Computed values

[PBEsol on HSE06 geometries] alpha-Al2O3 (R-3c), Os on Al's site, charge +2, spin 3/2, about C3 symmetry: total spin-up minus spin-down population of the Al atoms = 0.08 electrons, total spin-up minus spin-down population of the O atoms = 1.06 electrons, total spin-up minus spin-down population of the Os atoms = 1.86 electrons
[HISS + one-dimensional multiphonon theory with HSE06 coupling] 4H-SiC (P63mc), C on Si's site next to Mg on Si's site, on the hexagonal site of Si and the quasi-cubic site of Si, net spin 3 μB at charge +1 and 2 μB at charge 0 (remark: the spin is unsure; such values missed their lab check badly, and real capture can be far faster): σp (direct multiphonon, 300 K, q = 0) = 3e-15 cm²
[PBEsol] amorphous Si3N4 with 4.3 NH2 and 4.3 NH per nm², band of the symmetric N-H stretch of hydrogen-bonded NH2 bonded to Si (one mode per cell) at the reacting site after the step N-H* + HfCl4 → N-HfCl3* + HCl, 1.2 nm² cell (remark: not checked against measurements; one small patch, and a learned potential made the glass; the product may have lower forms; rough, from few k-points): IR intensity per cell summed over both in-plane directions = 170 km/mol
[LDA on rescaled PBEsol geometries] Pt (Fm3̄m, No. 225), kink in the A-type step on the (111) surface, calculated on vicinal (15 13 23) with 9.1 Å wide terraces and a kink–kink distance of 12.5 Å, no reconstruction (remark: the same calculation in r2SCAN+rVV10 missed its lab check): mean thermal kink spacing x0 (independent-kink estimate, 25 °C) = 320 nm, mean thermal kink spacing x0 (independent-kink estimate, 200 °C) = 19 nm, mean thermal kink spacing x0 (independent-kink estimate, 400 °C) = 4.6 nm
[DD-PBE0 on HSE06 geometries] baddeleyite (ZrO₂), (C_O + Sr_Zr) complex, charge -1, spin 1/2, on the O site with 3 Zr at a mean 2.09 Å, about C1 symmetry, nucleus: Zr with 7 O at 2.05 to 2.27 Å, 3.13 Å from the atom with the most spin: integrated spin magnetization in the atom's Voronoi volume = 0.012 electrons
[HSE06 on r2SCAN geometries] In-Ga-Zn oxide (amorphous, 2:1:3 metal atomic ratio), O atom (bonded to 1 In, 2 Ga and 1 Zn; 3.99 Å from the defect) at interstitial H (charge +1; as a hydroxyl; nearest metals Zn at 2.4 Å, In at 2.5 Å, Zn at 2.7 Å, In at 2.7 Å and Ga at 3.0 Å) (remark: such values missed their lab check; a learned potential made the glass; includes a lasting rearrangement of the glass): ¹⁷O quadrupole coupling constant (C_Q) = 3.13 MHz
[r2SCAN+rVV10] a 4-atom Re cluster on Mo(110), lowest form found, unreacted with the surface (remark: this method missed its lab check): cluster binding energy per atom vs. separated adatoms on the surface (positive = bound) = 0.35 eV, detachment energy of one atom to an isolated adatom = 0.77 eV, energy per atom relative to the bulk metal = 1.11 eV, average binding energy per atom of the supported cluster, free-atom reference (positive = bound) = 6.85 eV, energy to split into supported clusters of 2 and 2 atoms = 1.15 eV
[transition-state theory on rev-vdW-DF2//r2SCAN+rVV10] α-cristobalite SiO₂(101) with 4.9 single Si-OH groups per nm², reaction O-Co(C5H5)* + HCOOH → O-Co(O2CH)* + CpH (co-reactant's ligand exchange; following O-H* + CoCp2 → O-Co(C5H5)* + CpH; the grafted Co is bonded to one O and one OH of the surface), 1.63 nm² supercell (remark: r2SCAN+rVV10 missed its lab check on barriers; a lower path may exist; a spin crossing wasn't calculated; its electronic state is in doubt; the products lie above the transition state; the reference surface isn't in its lowest form): log10 k (s⁻¹) for barrier crossing from the adsorbed state, 400 °C = 5.7